Simulation summary

Ag2Pt in P2/m, (100) surface, t_film = 20.8 Å
functional: HISS
calculated band gap: 0.00 eV

AsIn8N4P2Sb in Cm
functional: HSE06
calculated band gap: 0.00 eV

CdHg2Se5Zn2 in R3m
functional: HISS
calculated band gap: 1.12 eV

Cu4Zn2SiGeSe6Te2 in Pm
functional: HSE06
calculated band gap: 0.80 eV

B6Nb2Y in P6/mmm, (10-10) surface, t_film = 18.8 Å
functional: PBEsol
calculated band gap: 0.00 eV

Al2Co3Cu in P4mm, (110) surface, t_film = 3.9 Å
functional: PBEsol+DMFT
calculated band gap: 0.00 eV

NiGaSnSiO6 in R3
functional: HSE12
calculated band gap: 0.00 eV

CrAl12 in Im-3, (001) surface, 7.5 Å film
functional: HSE06
calculated band gap: 0.00 eV

Cu2MoNi in P4mm, (110) surface, t_film = 9.1 Å
functional: r2SCAN+rVV10
calculated band gap: 0.00 eV

CaIn2Ni2 in C2/m, (010) surface, t_film = 11.9 Å
functional: HSE06
calculated band gap: 0.00 eV

Fe10SnSi in C2/m
functional: PBEsol
calculated band gap: 0.00 eV

KTl in P63/mmc, (10-10) surface, 13.9 Å film
functional: LDA
calculated band gap: 0.00 eV